Q: What does optB88-vdW give for a (110) slab of ZnAgAuPt (P4mm, tetragonal) (4.1 Å thick film) (remark: doubtful)?
A: The average DOS within approximately ±0.2 eV of the Fermi level is 0.495 states/eV per atom.

Task: estimate the DFT-PBEsol result for Al$_5$Cr$_3$V (Imm2, orthorhombic).
Answer: magnetic moment per atom 0.22 μB per atom

Q: What does MACE-MPA-0 (machine-learned potential) give for La5Si2O12 (C2/m)?
A: The modulus of rigidity (Hill average) is 47.91 GPa, the E$_{Hill}$ is 127.8 GPa, the VRH Poisson's ratio is 0.334, the longitudinal sound speed in the polycrystalline material is 5.829 km/s, the speed of sound (shear waves, polycrystal) is 2.909 km/s and the θ$_D$^el is 398.0 K.

Q: What does DFT (r2SCAN) give for Ni$_{Fe}$ (8-fold site) in Fe$_5$Ge$_3$ (P6$_3$/mcm, hexagonal) (1 of 20 replaced)?
A: The a is 7.044 Å, the cell length c is 4.807 Å, the ⟨d$_{NN}$⟩ (dopant site, 8-fold coordination) is 2.433 Å and the relative change in volume per atom is 0.068 %.

Q: What does AM05 give for Au$_3$LiNaKP$_2$ (R3m, rhombohedral)?
A: The average volume per atom is 22.1 Å^3/atom.

Q: What does hybrid DFT (HSE06) give for Ag$_{Ti}$ in InTi$_3$N (R-3m, rhombohedral) (1 of 21 replaced)?
A: The computed energy separation between the highest filled and lowest empty states is 0.000 eV.

Q: What does DFT (LDA) give for Zn$_{V}$ in wakefieldite (VYO$_4$) (1 of 8 replaced) (remark: doubtful: it includes the strain energy of another functional's geometry)?
A: The energy of substitution is 10.80 eV.

Q: What does DFT (r2SCAN) give for Mn$_{Ge}$ in alpha-GeSe (Pnma, orthorhombic) (1 of 16 replaced)?
A: The net μ$_{spin}$ per cell is 5 μB and the largest on-site spin moment is 4.418 μB.

Q: What does hybrid DFT (HSE06) give for a (111) slab of Pt$_3$Yb (Pm-3m, cubic) (7.0 Å thick film) (remark: doubtful)?
A: The average DOS within approximately ±0.2 eV of the Fermi level is 0.885 states/eV per atom.

Q: What does DFT (r2SCAN) give for Zr4N5 (I4/m)?
A: The average volume per atom is 13.1 Å^3/atom.

Q: What does MGGAC give for Mo2SSe2Te (Cm)?
A: The harmonic average of the effective mass of holes over crystal directions is 1.165 mₑ.

Task: estimate the r²SCAN+D3(BJ)-ATM result for a (11-20) slab of Zn$_4$S$_3$Te (R3m, rhombohedral) (3.9 Å thick film).
Answer: surface energy γ 0.40 J/m2

Task: estimate the DFT-PBEsol result for Mn$_2$Pt$_2$PdCo$_4$ (C2/m, monoclinic).
Answer: formation energy from the elements 0.02 eV atom⁻¹

Task: estimate the PBEsol+DMFT result for Heusler AlCo$_2$Nb.
Answer: max. long-lived d moment (PM state) 0.551 μB, largest unscreened (instantaneous) d-shell local moment 1.706 μB and quasiparticle mass enhancement 2.016

Task: estimate the GW (G₀W₀@r²SCAN) result for As$_{N}$ (next to 3 In, 2 Sc and 1 Y) in InScY$_2$N$_4$ (Pmm2, orthorhombic) (1 of 16 replaced).
Answer: computed largest eigenvalue gap in the neighborhood of the Fermi level 0.950 eV and computed energy separation between the highest filled and lowest empty states 0.950 eV

Task: estimate the r²SCAN+D3(BJ)-ATM+SOC result for a sheet of ScI3 (R-3) (4 layers).
Answer: cleaving energy 0.18 J/m2

Task: estimate the HISS result for a sheet of CuC2NH2Br.
Answer: conduction band minimum below the vacuum level 3.26 eV

Q: What does rev-vdW-DF2 give for neutral N$_{i}$ in Al$_2$TaTi$_3$N$_2$ (P3m1, trigonal) (32-atom supercell, elemental reference states) (remark: doubtful: it includes the strain energy of another functional's geometry)?
A: The E$_{form}$ is -1.29 eV.

Task: estimate the DFT-PBEsol result for Zr4TiCrN6 (P3m1).
Answer: a 3.157 Å and cell length c 15.00 Å

Q: What does r²SCAN+D4 give for a (100) slab of Zn$_2$MgS$_2$Te (Imm2, orthorhombic) (6.0 Å thick film)?
A: The ionization potential (IP) is 5.36 eV.

Task: estimate the DFT (r2SCAN) result for a (001) slab of NiPt$_2$ (I4$_1$/amd, tetragonal) (11.4 Å thick film).
Answer: average DOS within approximately ±0.2 eV of the Fermi level 1.061 states/eV per atom, spin polarisation near the Fermi level -58.42 % and largest on-site spin moment 1.063 μB

Q: What does r²SCAN+rVV10 give for a neutral Pb vacancy in PbCdSe2 (R3m) (28-atom cell, from the pure elements) (remark: doubtful)?
A: The E$_{form}$ is 2.77 eV.

Task: estimate the hybrid DFT (HSE06) result for neutral Vac$_{Zn}$ (14-fold site) in Zn$_4$AgAu$_3$ (R-3m, rhombohedral) (32-atom supercell, elemental reference states) (remark: doubtful: it includes the strain energy of another functional's geometry).
Answer: E$_{form}$ 0.73 eV

Task: estimate the SevenNet-0 (machine-learned potential) result for CoCuS$_2$ (P2$_1$/m, monoclinic).
Answer: compression modulus 99 GPa